Computed values

the hexagonal Ta4Zn3 (0001) surface [P6/mmm, hexagonal] (top layer 3 Zn, then Ta) was studied in DFT (r2SCAN), where its work function Φ equals 4.86 eV.
The (10-10) surface of BaCaAu2In2 [P-3m1] (ending in half a plane of BaCa over AuIn) was studied in DFT (r2SCAN), where its work function Φ equals 2.78 eV.
Within r²SCAN with HSE06 band edges, Er at the Ca position in trigonal CaAs2O6 [P-31m, trigonal] (growth conditions most conducive to defect formation) is found to have a formation energy ΔEf with the Fermi level at the center of the bandgap of 0.08 eV.
Within r²SCAN+rVV10 with HSE06 band edges, H in an interstitial position in monoclinic Ag2CdSnSe3S [Cm, monoclinic] (growth conditions most conducive to defect formation) is found to have a formation energy ΔEf with the Fermi level at the center of the bandgap of 1.10 eV.
Within DFT (r2SCAN), YP3O9 [P21/m] is found to have a shortest P–O distance of 1.48 Å and a shortest Y–O distance of 2.23 Å.
Within DD-RSH-CAM, Zr at the Sc position in rhombohedral Cs2LiScCl6 [R-3m, rhombohedral] (Wyckoff site 3b, x = 0, y = 0, z = 0.5) (remark: further charges may be stable) is found to have a (+/0) level relative to the valence band maximum of 5.04 eV, a donor ionization energy (+/0) of 2.73 eV, an acceptor ionization energy (0/-) of 7.28 eV and a (0/-) level's depth below the conduction band minimum of 0.49 eV.
Within r²SCAN+rVV10 with HSE06 band edges, a Se monovacancy in triclinic BaAg2SnSeS3 [P1, triclinic] (growth conditions most conducive to defect formation) (remark: further charges may be stable) is found to have an E_form at the VBM (q = 0) of 1.20 eV.
Li at the Sr position in hexagonal Sr3(BO3)P [P6_3/mmc, hexagonal] (Wyckoff position 4f (1/3, 2/3, 0.6), most favorable growth conditions for the defect) was studied in r²SCAN with HSE06 band edges (remark: further charges may be stable), where its formation energy ΔEf with the Fermi level at the center of the bandgap equals 0.66 eV.
Within DFT (r2SCAN), the L12-ordered CoPt3 (111) surface (top layer CoPt3, then CoPt3) is found to have an outward relaxation of surface Co atoms relative to the slab center of -0.08 Å and an outward relaxation of surface Pt atoms relative to the slab center of -0.01 Å.
Within PBE0, a pair made of Ge at the Zr position and Al at the Zr position in monoclinic ZrO2 [P2_1/c, monoclinic] (remark: the host may rearrange around Al_Zr–Ge_Zr(+1)) is found to have an association energy (energy released on pairing) for Al_Zr^× + Ge_Zr^• -> (Al_Zr–Ge_Zr)^• of 0.55 eV.
O on N's site in GaAlN2 [Pmc21] (site 2b at 0.5 0.34 0.87, in the growth that favours it most) was studied in r²SCAN with HSE06 band edges (remark: further charges may be stable), where its E_form at the VBM (q = +1) equals -1.86 eV and its E_form at the VBM (q = -1) equals 6.57 eV.
Within r²SCAN with HSE06 band edges, Cl on O's site in SrLu2O4 [Pnma] (site 4c at 0.48 0.25 0.28, in the growth that favours it most) (remark: further charges may be stable) is found to have an E_form at the VBM (q = +1) of -1.70 eV.